First-principles data

Within r2SCAN, monoclinic ordered ZnTe0.25S0.25Se0.5 in Cm, No. 8 (ε_[010] = +2.4%, uniaxial) is found to have a longest Se–X distance (X = first-shell neighbor) of 2.519 angstrom and an average transverse strain of -0.690 %.
monoclinic CaZn5Se6 in C2/m, No. 12 was studied in HSE06, where its calculated Eg^dir equals 1.795 eV.
Within r2SCAN, monoclinic Sn3PbO8 in Pm, No. 6 ((001) in-plane biaxial strain of +2%, no out-of-plane cell relaxation) is found to have an absorption edge at α = 10 μm⁻¹ of 2.434 eV, a R at 589 nm of 18.47 %, a RI at 589 nm of 2.450, an optical extinction coefficient at a wavelength of 589 nm of 0.342, a RI at 193 nm of 1.902 and an optical extinction coefficient at a wavelength of 193 nm of 0.663.
Within EAM (force field), Fe3Co3Pt4 in P3m1 is found to have a cell volume per atom of 12.7 Å³ per atom.
Within HSE06, orthorhombic ordered Cd0.25Hg0.25Zn0.5Te in Amm2, No. 38 (Cm ordering, 46% unlike pairs) is found to have a cell volume per atom of 32.1 Å³ per atom.
trigonal Ca3Mg2Au2P4 in P-3m1, No. 164 was studied in r2SCAN, where its unit-cell parameter a equals 4.250 angstrom, its c-axis lattice parameter equals 14.91 angstrom, its density equals 4.889 g/cm³, its average nearest-neighbour interatomic distance equals 2.665 angstrom, its minimum distance from P to its nearest neighbors equals 2.454 angstrom and its longest P–X distance (X = first-shell neighbor) equals 3.031 angstrom.
Within optB88-vdW, orthorhombic CsPo in Pbam, No. 55 ((001) in-plane biaxial strain of +3%, no out-of-plane cell relaxation) is found to have a calculated Eg^dir of 0.644 eV.
Ba2Mg4NiPt in Pm was studied in r2SCAN, where its cell volume per atom equals 26.5 Å³ per atom.
tetragonal Hf4MoCN4 in I4mm, No. 107 was studied in r2SCAN, where its cell volume per atom equals 11.4 Å³ per atom.
tetragonal Cu2ZnSnS4 in I-42m, No. 121 (ε_[110] = +1.5%, uniaxial) was studied in HSE03, where its calculated Eg^dir equals 1.050 eV.
C6H6N2O2 in Pna21 (at 2 GPa) was studied in HSE06+D3 (remark: without LO-TO splitting), where its maximum zone-center phonon frequency (no LO-TO splitting) equals 3490 cm^-1.
GeSnSTe in P4/mmm (at 2 GPa) was studied in r2SCAN, where its cell volume per atom equals 25.4 Å³ per atom.
Within PBEsol, orthorhombic In4BPAs4 in Imm2, No. 44 is found to have a D(E) averaged from about 0.2 eV below to about 0.2 eV above EF of 0.096 states/eV per atom.
Within BEEF-vdW, rhombohedral Ru2Ir2Co in R3m, No. 160 is found to have a net magnetization of 0.33 Bohr magnetons per atom.
Within SevenNet-0+D3(BJ) (machine-learned potential), Ga2TeSe in P3m1 is found to have a cell volume per atom of 27.2 Å³ per atom.
Within vdW-DF-cx, tetragonal Ca3PbSe4 in P4/mmm, No. 123 is found to have a cell volume per atom of 26.8 Å³ per atom.